DFT results

1. MgLuScIn in F-43m: PBEsol intrinsic resistivity at 300 K 26 μΩ·cm
2. PdCu3 in P63/mmc: PBEsol intrinsic resistivity at 300 K 3 μΩ·cm
3. Mg2AgAu4 in I4/mmm: r2SCAN intrinsic resistivity at 300 K 8 μΩ·cm
4. Sr2ZnSi in Amm2: r2SCAN (remark: doubtful) intrinsic resistivity at 300 K 122 μΩ·cm
5. Ta3Cu2Al3 in P3m1: r2SCAN (remark: doubtful) intrinsic resistivity at 300 K 95 μΩ·cm
6. KSrPdAg in Amm2: r2SCAN intrinsic resistivity at 300 K 28 μΩ·cm
7. LaIrSiC in P4/nmm: r2SCAN intrinsic resistivity at 300 K 26 μΩ·cm
8. BaAgIn2Ge in Imm2: r2SCAN (remark: doubtful: it relaxed to a cell whose proportions differ from the given one's by over 8%) intrinsic resistivity at 300 K 41 μΩ·cm
9. HfVW in P3m1, lattice fixed to that of TiVW: PBEsol intrinsic resistivity at 300 K 23 μΩ·cm
10. Zr5MoSi4 in P4/m: PBEsol intrinsic resistivity at 300 K 19 μΩ·cm
11. HfPd2Al in P6_3/mmc: r2SCAN intrinsic resistivity at 300 K 22 μΩ·cm
12. YNiGe in P4/nmm: PBEsol intrinsic resistivity at 300 K 77 μΩ·cm